dissociation of adsorbed CF3C(O)CC(O)CF2O into adsorbed CF2C(O)CC(CF3)O and O on Cu(111) by rev-vdW-DF2 (remark: not checked against measurements) -> energy of reaction with all species adsorbed separately 1.18 eV
N₂(a) → 2 N(a) over Mo(110) by optB88-vdW//rev-vdW-DF2 (remark: not checked against measurements) -> energy of reaction with all species adsorbed separately -2.07 eV
elementary step CH₂CHC(C)O* + O* → CHCHC(C)O* + OH* on Ru(101̄5) by rev-vdW-DF2 (remark: not checked against measurements) -> energy of reaction with all species adsorbed separately 0.47 eV
SiOCH, modeled as methylated amorphous SiO₂ with 2.8 Si-CH₃ and 1.4 OH per nm², reaction Ru(tmm)(CO)3 → Ru(tmm)(CO)2* + CO (Ru(tmm)(CO)3 = tricarbonyl(trimethylenemethane)ruthenium) at a full inhibitor layer of butanoic acid (bound by nPrCOOH + OH* → C4H7O2* + H2O; 0.7 per nm²), 1.45 nm² cell by HSE06-D3(BJ)//r2SCAN+rVV10 (remark: not checked against measurements; one patch of a glass that a learned potential made; the slab may have a lower form) -> reaction energy before product desorption, relative to the separated reactants 0.78 eV, E(separated products) − E(separated reactants) 0.99 eV
surface reaction AlH₂F_ads → AlH₂_ads + F_ads on single-crystal W(110) by RPBE//rev-vdW-DF2 (remark: this method puts whole depositions too far uphill) -> energy of reaction with all species adsorbed separately 1.14 eV
reaction Rh(cod)(Cp)* → Rh(cod)* + (Cp)* on Rh(211), cod: 1,5-cyclooctadiene by optB88-vdW//rev-vdW-DF2 (remark: this method puts whole depositions too far uphill) -> energy of reaction with all species adsorbed separately -1.68 eV
H transfer from EtCp* to the Ir(111) surface to form cyclo[C(CHCH₃)CHCHCHCH]* and H* by RPBE//rev-vdW-DF2 (remark: not checked against measurements) -> energy of reaction with all species adsorbed separately -0.36 eV
(110) surface of RuAl with 1.0 terrace F per nm², etch step *AlF + *F → AlF2(g) (the Al is an adatom, and takes F from the terrace), 1.00 nm² cell by r2SCAN+rVV10 (remark: not checked against measurements; r2SCAN+rVV10's magnetism here may be an artefact) -> reaction energy with the products still adsorbed -0.34 eV
MgSiO₃ in the amorphous state, reaction Mg-O + H2O → Mg-OH + H-O of one molecule with one Mg-O bond, at one 1.97 Å bond picked for a low transition state and for a low product, with the attacked Mg bonded to 4 O, and the leaving O to 1 Si and 2 Mg at angles of 91° and 141° to the bond by PBE0-D3(BJ) on r2SCAN+rVV10 geometries (remark: the same calculation in r2SCAN+rVV10 missed its lab check on reaction energies; a learned potential made the glass; other bonds change too; the search is unsure in glasses with a metal; the attacked bond doesn't fully break) -> E(product) − E(empty glass) − E(free molecule) -1.13 eV
CH₃CCHC(CH₃)O(a) → CH₃CCH(a) + CH₃CO(a) at the Si-terminated CoSi₂(111) surface by optB88-vdW//rev-vdW-DF2 (remark: not checked against measurements) -> energy of reaction with all species adsorbed separately -0.14 eV
reaction SiCH3* + H* → CH4* + Si* on Si-terminated tetragonal MoSi2(112) precovered with 14.5 O per nm², 1.24 nm² cell by RPBE//rev-vdW-DF2 (remark: not checked against measurements; the surface itself rearranges; the layer rearranges into a higher form than its reference, and a lower one may exist; the layer has a lower arrangement that the search missed; may include a further rebuilding of the surface; the products may have a lower form, or attract) -> energy of reaction with all species adsorbed separately 0.62 eV
(OH + H)/Si(100)-(2×1) (1 OH and 1 H per dimer, all OH on the same side of the row), reaction BuSH → SBu* + H* (by S-H scission, opening one of the surface's Si-Si bonds; BuSH = butanethiol), 1.18 nm² cell by rev-vdW-DF2//r2SCAN+rVV10 (remark: not checked against measurements) -> reaction energy before product desorption, relative to the separated reactants, with the surface annealed -0.40 eV
amorphous TiO2 with 4.1 OH per nm², reaction O-H* + MoCl5 → O-MoCl4* + HCl at a full inhibitor layer of butylphosphonic acid (bound by BuPO3H2 + OH* → PC4H10O3* + H2O; 3.4 per nm²), less one molecule per cell,, 1.46 nm² cell by rev-vdW-DF2//r2SCAN+rVV10 (remark: not checked against measurements; one patch of a glass that a learned potential made; the reference layer relaxed to a lower form) -> E(separated products) − E(separated reactants) 1.12 eV
AlCl₃I(a) → AlCl₃(a) + I(a) on the Al-terminated (001) face of θ-CuAl₂ by optB88-vdW//rev-vdW-DF2 (remark: this method puts whole depositions too far uphill) -> energy of reaction with all species adsorbed separately -0.17 eV